Task: estimate the DFT-r2SCAN result for a Ga atom (bonded to 5 O at 1.86 to 2.15 Å) in a-Ga-Zn-O (cation ratio Ga:Zn = 5:1) (defect-free, quenched sample 3) (remark: such values missed their lab check; a learned potential made the glass).
Answer: C_Q (e²qQ/h) of ⁷¹Ga -14.0 MHz and EFG asymmetry parameter η 0.68

Task: estimate the DFT-r2SCAN result for a Ga atom (bonded to 4 O at 1.82 to 1.93 Å) in a-In-Ga-O (cation ratio In:Ga = 1:5) (defect-free, quenched sample 8) (remark: such values missed their lab check; a learned potential made the glass).
Answer: C_Q (e²qQ/h) of ⁷¹Ga 33.9 MHz and EFG asymmetry parameter η 0.46

Q: What does LAK on r2SCAN geometries give for a Ga atom (bonded to 4 O; 3.11 Å from the defect) at an O vacancy (charge +2; the missing O was bonded to 4 Ga; nearest metals Ga at 2.1 Å, Ga at 2.1 Å, Ga at 2.3 Å, Ga at 2.4 Å and Ga at 3.1 Å) in amorphous form of Ga₂O₃ (remark: such values missed their lab check; a learned potential made the glass)?
A: The C_Q (e²qQ/h) of ⁷¹Ga is 22.2 MHz.

Task: estimate the LAK on r2SCAN geometries result for a Ga atom (bonded to 4 O; 3.89 Å from the defect) at interstitial H (charge +1; as a hydroxyl; nearest metals Zn at 2.5 Å, Ga at 2.6 Å, In at 2.6 Å, In at 2.7 Å and In at 2.7 Å) in a-In–Ga–Zn–O with cation ratio In:Ga:Zn = 2:3:1 (remark: such values missed their lab check; a learned potential made the glass; the sign means little, as η is near 1).
Answer: C_Q (e²qQ/h) of ⁷¹Ga 17.9 MHz

Q: What does HSE06 on r2SCAN geometries give for a Ga atom (bonded to 4 O; 2.49 Å from the defect) at interstitial H (charge -1; as a hydroxyl; nearest metals Zn at 2.3 Å, Ga at 2.4 Å, Ga at 2.5 Å, Zn at 2.6 Å and Ga at 3.3 Å) in a-Ga-Zn-O (cation ratio Ga:Zn = 2:1) (remark: such values missed their lab check; a learned potential made the glass; it may ionize in a larger cell; metals trap two of the electrons)?
A: The C_Q (e²qQ/h) of ⁷¹Ga is 12.7 MHz.